Computed values

Q: What does PBEsol+SOC give for CsCl-type TiAl?
A: The near-Fermi-level density of states (DOS, window half-width ≈ 0.2 eV) is 1.166 states/eV per atom.

Q: What does SevenNet-0 (machine-learned potential) give for BaSrZr2O6 [R3m, #160] (remark: without LO-TO splitting)?
A: The highest-frequency Γ mode without LO–TO splitting is 799 cm⁻¹.

Task: estimate the CHGNet 0.3.0 (machine-learned potential) result for HfScIr2 [Fm-3m, #225].
Answer: volume per atom 17.4 Å3/atom

Task: estimate the GGA-PBEsol result for MnB2GeO6 [R-3, #148] (FM spin arrangement).
Answer: C44 51.75 GPa, highest spin moment of any atom 4.361 μ_B, Poisson's ratio (Voigt–Reuss–Hill average) 0.293, speed of sound (longitudinal, polycrystalline) 7.751 km s⁻¹, transverse elastic wave velocity in the polycrystal 4.190 km s⁻¹ and Debye temperature from elastic wave velocities 666.1 K

Q: What does GGA-PBEsol give for Cd2Mg5S4Se3 [R3m, #160]?
A: The formation energy per atom is -1.11 eV atom⁻¹.

Task: estimate the r²SCAN result for Cr3C2 [Cmcm, #63] (+3% (001) biaxial strain, out-of-plane dimension fixed).
Answer: mean NN distance 1.984 angstrom, minimum first-shell distance around Cr 1.951 angstrom and longest Cr–X distance (X = first-shell neighbor) 2.201 angstrom

Task: estimate the PBEsol+U+SOC result for Li3UO4 [Pmmm, #47].
Answer: highest spin moment of any atom 0.710 μ_B and largest magnitude of the atomic orbital moment μ_L 0.979 μ_B

Q: What does r²SCAN give for NaCl [R3m, #160] (biaxial ε_∥ = +1.5%, (11-20) plane)?
A: The m_e* is 0.49 m₀.

Q: What does vdW-DF-C09 give for Hf3IrAu2Al3 [P-62m, #189] (at 8 GPa)?
A: The near-Fermi-level density of states (DOS, window half-width ≈ 0.2 eV) is 0.478 states/eV per atom.

Q: What does MACE-MPA-0 (machine-learned potential) give for BaCaZnSe3 [P1, #1] (ordered P1 structure with 67% unlike-atom pairs)?
A: The volume per atom is 29.4 Å3/atom.

Q: What does PET-MAD-S 1.6 (machine-learned potential) give for TlCu3Se2 [C2/m, #12] (biaxial ε_∥ = +3%, (001) plane)?
A: The volume per atom is 20.1 Å3/atom.

Task: estimate the r²SCAN result for Gd2AgPtAl8Ge4 [C2/m].
Answer: volume per atom 19.8 Å3/atom

Q: What does GGA-PBEsol give for EuAg2Si2 [I4/mmm, #139] (biaxial ε_∥ = +1.6%, (110) plane)?
A: The near-Fermi-level density of states (DOS, window half-width ≈ 0.2 eV) is 1.417 states/eV per atom, the spin polarisation of the electronic states near the Fermi level is 80.29 %, the highest spin moment of any atom is 6.457 μ_B, the strain energy is 4.776 meV/atom and the mean biaxial stress (tension positive) is 2.701 GPa.

Q: What does r2SCAN+D3(BJ)-ATM give for C3H5N9 [P-1] (+3% biaxial strain in the (001) plane)?
A: The calculated bandgap is 3.57 eV.

Q: What does HSE give for CsNa2NbSe4 [I-42m, #121]?
A: The calculated bandgap is 2.60 eV.

Q: What does HSE give for BaSiO3 [P212121, #19]?
A: The photon energy at which the absorption coefficient reaches 10 μm⁻¹ is 7.537 eV, the reflectance at 589 nm is 6.286 %, the optical constant n at 589 nm is 1.669, the absorption index k at 589 nm is 0.000, the optical constant n at 193 nm is 1.889 and the absorption index k at 193 nm is 0.000.
Experimentally, it has a refractive index of 1.67.

Task: estimate the HSE result for Ga2Al2BAs5 [R3m].
Answer: calculated bandgap 0.94 eV

Q: What does r²SCAN give for MgZnSc4Se8 [F-43m, #216]?
A: The volume per atom is 24.4 Å3/atom.

Q: What does GGA-PBEsol give for Ag2ZnGeSe3Te [Cm, #8]?
A: The volume per atom is 25.5 Å3/atom.

Q: What does HSE06+D3 give for S [C2/c, #15] (at 6 GPa)?
A: The calculated bandgap is 1.98 eV.
Measurements on S (native sulfur, Fddd) at ambient pressure find a band gap of 2.6 eV (approximate).

Task: estimate the HSE06+BSE result for Sc4Ta3NbO16 [C2, #5].
Answer: lowest direct exciton binding energy 0.572 eV and BSE refractive index at 589 nm 2.287

Task: estimate the vdW-DF-C09 result for Ti6GaSn [Pmm2, #25].
Answer: near-Fermi-level density of states (DOS, window half-width ≈ 0.2 eV) 0.944 states/eV per atom

Q: What does MACE-MPA-0 (machine-learned potential) give for Ag2ZnSnS4 [Aem2]?
A: The Voigt–Reuss–Hill shear modulus is 14.36 GPa, the isotropic Young's modulus in the Voigt–Reuss–Hill (VRH) scheme is 39.33 GPa, the highest zone-center phonon frequency of the computed cell is 333.5 cm⁻¹, the energy per atom referenced to the I-42m atomic arrangement is -0.236 meV/atom, the Poisson's ratio (Voigt–Reuss–Hill average) is 0.370 and the speed of sound (longitudinal, polycrystalline) is 3.876 km s⁻¹.

Q: What does GGA-PBEsol give for CaNi2AlGa [I-4m2, #119]?
A: The calculated bandgap is 0.00 eV.